formula & symmetry & functional & result \\
\hline
BaBi₃O₅Cl & Cm & DFT-HSE06 & computed direct band gap 2.44 eV \\
Rb₂VRu₃As₄ (rubidium vanadium ruthenium arsenide) & P4₂/mcm & r2SCAN+rVV10 & volume per atom 22.7 Å^3/atom \\
ScVMo₂C₄ (scandium vanadium molybdenum carbide) & P-3m1 & DFT-r2SCAN & formation enthalpy -0.37 eV atom⁻¹ \\
FeCo2Be & Fm-3m & DFT-r2SCAN & highest magnetic moment on any atom 2.74 μB; saturation magnetisation μ_0M_s 1.48 T; spin polarization ratio at the Fermi energy (absolute value) 44 %; energy gain of the FM state over the most stable alternative spin configuration 120 meV per magnetic atom \\
RbCuO₂ (rubidium copper oxide) & Cmcm & DFT-HSE06 & computed band gap Eg 3.04 eV \\
U₃BN & Cmcm & r2SCAN+rVV10 & formation enthalpy -0.41 eV atom⁻¹ \\
LiBaIn3N4 & Cm & r2SCANh & net spin moment 0.00 μB/atom \\
Ba₂AsI₂ & C2/m & r2SCAN+rVV10 & volume per atom 44.8 Å^3/atom \\
BiBrF₈ & P2/c & r2SCAN+D4 & calculated density 4.52 g/cc; E_hull (compound itself excluded from the hull) 100 meV atom⁻¹ \\
TiV₂C₃ (titanium vanadium carbide) & P-3m1 & DFT-r2SCAN & shear modulus μ 219 GPa; Young's modulus E 529 GPa \\
Na₂BaF₄ (sodium barium fluoride) & Pnma & DFT-r2SCAN & calculated density 4.08 g/cc; E_hull (compound itself excluded from the hull) 83 meV atom⁻¹; energy of cohesion 4.50 eV atom⁻¹ \\
Li₃SnBi₂ intermetallic & I4₁/amd & DFT-r2SCAN & formation enthalpy -0.35 eV atom⁻¹ \\